{"compound": "Pb3STeSe", "space_group": "C2/m, #12", "system": "biaxially strained by +2.4% in the (100) plane", "method": "DFT-HSE06", "maximum first-shell bond length around lead [Å]": 3.289, "strain component in the direction normal to (100) [%]": -2.424}
{"compound": "Si7C", "space_group": "Pm, #6", "system": "biaxially strained by +1% in the (100) plane", "method": "DFT (LDA)", "N(E) within ~0.2 eV of EF [states/eV per atom]": 0.077}
{"compound": "YSO", "space_group": "Cm, #8", "method": "SCAN+rVV10", "remark": "doubtful: it includes the strain energy of another functional's geometry", "ΔEf [eV atom⁻¹]": -2.6}
{"compound": "Mo-Ru-Ni compound Mo5Ru3Ni2", "space_group": "Cm, #8", "system": "at 10 gigapascals", "method": "HSE12s", "N(E) within ~0.2 eV of EF [states/eV per atom]": 0.650}
{"compound": "HfZr2N", "space_group": "Cmmm", "method": "DFT-r2SCAN", "N(E) within ~0.2 eV of EF [states/eV per atom]": 0.477, "avg. Fermi velocity vF [10⁵ m/s]": 4.277}
{"compound": "TiPtSe2Te2", "space_group": "P-3m1", "method": "rev-vdW-DF2", "N(E) within ~0.2 eV of EF [states/eV per atom]": 0.338}
{"compound": "TiSi3VC5", "space_group": "P3m1, #156", "method": "MACE-MPA-0 (machine-learned potential)", "isotropic shear modulus μ (Hill approximation) [GPa]": 79.13, "Hill Young's modulus EH [GPa]": 206.3, "stiffness matrix element C11 [GPa]": 313.6, "stiffness matrix element C12 [GPa]": 120.5, "stiffness matrix element C13 [GPa]": 97.43, "stiffness matrix element C33 [GPa]": 317.1}
{"compound": "Pb4SrSe4S", "space_group": "Immm, #71", "method": "DFT-PBEsol", "ΔEf [eV atom⁻¹]": -0.8}
{"compound": "Mn-Pt compound MnPt5", "space_group": "Amm2, #38", "method": "DFT-r2SCAN", "remark": "doubtful: a missing or small moment may come from starting with too little spin, or none", "magnetic moment per atom [μB/atom]": 0.0}
{"compound": "potassium gold copper selenide (K2AuCuSe2)", "space_group": "C2/m, #12", "method": "PBEsol+D3", "calculated VBM–CBM gap [eV]": 1.4}
{"compound": "Ti8NiZn3", "space_group": "P4/mmm", "method": "r2SCAN+rVV10", "N(E) within ~0.4 eV of EF [states/eV per atom]": 0.786}
{"compound": "lanthanum yttrium aluminum oxide (LaYAl2O6)", "space_group": "Imm2, #44", "method": "DFT-r2SCAN", "remark": "doubtful", "hole conductivity effective mass (directional harmonic mean) [m_0]": 1.066}
{"compound": "copper nickel carbide (Cu3Ni3C2)", "space_group": "R32, #155", "method": "DFT (LDA)", "N(E) within ~0.2 eV of EF [states/eV per atom]": 0.415}
{"compound": "WSnS3Se", "space_group": "Pm", "method": "DFT-r2SCAN", "calculated VBM–CBM gap [eV]": 0.0}
{"compound": "ordered InP0.4As0.4Sb0.2", "space_group": "R3m, #160", "method": "DFT-r2SCAN", "crystallographic density Dx [g cm⁻³]": 5.265, "average nearest-neighbor distance [Å]": 2.614, "a-axis lattice constant [Å]": 4.322, "unit-cell parameter c [Å]": 53.10, "average distance from the In site to its 4 nearest neighbors [Å]": 2.651}
{"compound": "Zn3Hg5S8", "space_group": "Pm", "method": "PET-OMAD-S (machine-learned potential)", "isotropic shear modulus μ (Hill approximation) [GPa]": 20.84, "Hill Young's modulus EH [GPa]": 56.42, "ν_VRH": 0.353, "longitudinal wave velocity of the polycrystalline aggregate [km/s]": 3.724, "polycrystalline transverse sound velocity [km/s]": 1.774, "Debye temperature derived from elastic moduli [K]": 209.5}
{"compound": "La2RhIn4Ge2", "space_group": "I4/mmm", "system": "on the lattice of La2RhAl4Ge2", "method": "BEEF-vdW", "N(E) within ~0.2 eV of EF [states/eV per atom]": 0.417}
{"compound": "TiSi3C4", "space_group": "Amm2, #38", "method": "MN15-L", "remark": "doubtful", "hole conductivity effective mass (directional harmonic mean) [m_0]": 2.070}
{"compound": "PdNbNO", "space_group": "P4/nmm, #129", "method": "DFT-r2SCAN", "crystallographic density Dx [g cm⁻³]": 8.784, "average nearest-neighbor distance [Å]": 2.293, "a-axis lattice constant [Å]": 3.391, "unit-cell parameter c [Å]": 7.538, "average distance from the Pd site to its 8 nearest neighbors [Å]": 2.445}
{"compound": "iron iridium silicide (Fe3Ir4Si)", "space_group": "I4/mmm, #139", "method": "DFT-PBEsol", "remark": "not the ground state; without LO-TO splitting", "ω_max(Γ) [cm^-1]": 333}
{"compound": "LiVPt2", "space_group": "P4/mmm", "method": "DFT-PBEsol", "ΔEf [eV atom⁻¹]": -0.6}
{"compound": "magnesium nickel oxide (MgNiO2)", "space_group": "Pmmm, #47", "method": "DFT-r2SCAN", "highest spin moment of any atom [μ_B]": 1.578}
{"compound": "C6H6N2OSe2", "space_group": "P21", "system": "on the lattice of C6H6N2OS2", "method": "MN12-SX", "calculated minimum direct energy gap [eV]": 1.988}
{"compound": "yttrium palladium sulfide (YPd5S)", "space_group": "P4/mmm, #123", "method": "MACE-MPA-0 (machine-learned potential)", "lowest zone-center optical phonon frequency (negative if imaginary) [cm^-1]": 80.95}
{"compound": "CrW2Te4Se2", "space_group": "P3m1, #156", "system": "magnetic moments reversed on every other (0001) plane", "method": "r2SCAN+rVV10", "remark": "doubtful: the cells may differ in a second way, such as a distortion that only some of them made, so their differences needn't come from the stated change", "E − E(FM start) [meV per Cr atom]": -0.13}
{"compound": "C2H12Ga2N2", "space_group": "P21/c, #14", "system": "at 0.5 gigapascals", "method": "r2SCAN+D4", "electron band mass [m_0]": 1.10}
{"compound": "CdRbCl2Br", "space_group": "P4/mmm, #123", "system": "[001] axis strained uniaxially by +1%", "method": "DFT (LDA)", "electron band mass [m_0]": 0.19}
{"compound": "Ca5PdAg4", "space_group": "P4/mmm", "system": "+1% uniaxial strain along [100]", "method": "PET-OMAD-S (machine-learned potential)", "V/N [Å³/atom]": 24}
{"compound": "Mn-Fe-Sn compound MnFeSn", "space_group": "Pnma, #62", "system": "biaxially strained by -3.6% in the (001) plane", "method": "optPBE-vdW", "magnetic moment per atom [μB/atom]": 1.5}
{"compound": "cesium cadmium selenide (Cs2CdSe2)", "space_group": "Ibam, #72", "method": "DFT-r2SCAN", "remark": "doubtful", "hole conductivity effective mass (directional harmonic mean) [m_0]": 1.627}
{"compound": "cesium rubidium rhenium oxide (CsRbReO4)", "space_group": "I-4, #82", "method": "DFT-PBEsol", "isotropic shear modulus μ (Hill approximation) [GPa]": 2.73, "Hill Young's modulus EH [GPa]": 7.75, "stiffness matrix element C11 [GPa]": 26.73, "stiffness matrix element C12 [GPa]": 14.40, "stiffness matrix element C13 [GPa]": 12.08, "stiffness matrix element C33 [GPa]": 15.86}
{"compound": "SrFeCr2O8", "space_group": "P-3m1", "method": "DFT-r2SCAN", "calculated VBM–CBM gap [eV]": 0.0}